First-principles data

Nb2MnPd (P4/mmm) / PET-OMat-S (machine-learned potential) / frequency of the lowest Γ-point optical mode (negative values denote imaginary frequencies): 89.56 cm^-1
CoFe8 (I4/mmm, tetragonal) / DFT (PBEsol) / frequency of the lowest Γ-point optical mode (negative values denote imaginary frequencies): 154.0 cm^-1
F4IrO2Rb2 (C2/m, monoclinic) / DFT (PBEsol) / frequency of the lowest Γ-point optical mode (negative values denote imaginary frequencies): 60.63 cm^-1
LuO4Ta (C2/m, monoclinic) / DFT (PBEsol) / frequency of the lowest Γ-point optical mode (negative values denote imaginary frequencies): 53.52 cm^-1
GaLaPd2 (P63/mmc, hexagonal) / PET-MAD-S 1.6 (machine-learned potential) / frequency of the lowest Γ-point optical mode (negative values denote imaginary frequencies): 50.39 cm^-1
K2NaNbO4 (I-4, tetragonal) / SevenNet-l3i5 (machine-learned potential) / frequency of the lowest Γ-point optical mode (negative values denote imaginary frequencies): 91.85 cm^-1
AlNi8 (I4/mmm, tetragonal) / DFT (PBEsol) / frequency of the lowest Γ-point optical mode (negative values denote imaginary frequencies): 186.2 cm^-1
Cd2HgSe2Te (P3m1) / PET-OMAD-S (machine-learned potential) / frequency of the lowest Γ-point optical mode (negative values denote imaginary frequencies): 19.58 cm^-1